First-principles data

rhombohedral WSe₂ (R3m) | r2SCAN with spin-orbit coupling | spin splitting at the top of the valence band with the r2SCAN meta-GGA 0.000 meV | coefficient of the k-linear term in the valence-band-edge spin splitting calculated with r2SCAN 0.00 eV Å | r2SCAN Rashba fraction of the VBM spin texture 0.00 % | r²SCAN spin-splitting energy ΔE at the CBM 182 meV | valence-band-edge valley splitting calculated with r²SCAN 0.000 meV
KNaSrHgSbAs (Pmc21) | r2SCAN with spin-orbit coupling | spin splitting at the top of the valence band with the r2SCAN meta-GGA 15 meV | coefficient of the k-linear term in the valence-band-edge spin splitting calculated with r2SCAN 1.05 eV Å | r2SCAN Rashba fraction of the VBM spin texture 74 % | uniaxial share of the spin texture around the valence band maximum, calculated with r2SCAN 94 % | overall uniaxial spin fraction at the valence band maximum in r²SCAN 91 %
Li2CaSnGeTe4 (Cm) | r2SCAN with spin-orbit coupling | spin splitting at the top of the valence band with the r2SCAN meta-GGA 14 meV | r²SCAN spin-splitting energy ΔE at the CBM 26 meV | linear-in-k spin-splitting parameter of the conduction band edge from r²SCAN 0.55 eV Å | proportion of Rashba-type spin texture at the CB edge calculated with r²SCAN 16 % | single-axis share of the spin texture at the conduction band minimum in r²SCAN 82 %
LuCuZn2Te4 (R3m) | r2SCAN with spin-orbit coupling | spin splitting at the top of the valence band with the r2SCAN meta-GGA 19 meV | coefficient of the k-linear term in the valence-band-edge spin splitting calculated with r2SCAN 0.43 eV Å | r2SCAN Rashba fraction of the VBM spin texture 100 % | uniaxial share of the spin texture around the valence band maximum, calculated with r2SCAN 50 % | overall uniaxial spin fraction at the valence band maximum in r²SCAN 50 %
rhombohedral CrKr₂F₁₀ (R3̄m) | r2SCAN with spin-orbit coupling | spin splitting at the top of the valence band with the r2SCAN meta-GGA 0.000 meV | coefficient of the k-linear term in the valence-band-edge spin splitting calculated with r2SCAN 0.00 eV Å | r2SCAN Rashba fraction of the VBM spin texture 0.00 % | r²SCAN spin-splitting energy ΔE at the CBM 0.000 meV | linear-in-k spin-splitting parameter of the conduction band edge from r²SCAN 0.00 eV Å
Bi2Ti2O7 (P31) | r2SCAN with spin-orbit coupling | spin splitting at the top of the valence band with the r2SCAN meta-GGA 13 meV | coefficient of the k-linear term in the valence-band-edge spin splitting calculated with r2SCAN 0.05 eV Å | r2SCAN Rashba fraction of the VBM spin texture 4 % | uniaxial share of the spin texture around the valence band maximum, calculated with r2SCAN 59 % | overall uniaxial spin fraction at the valence band maximum in r²SCAN 38 %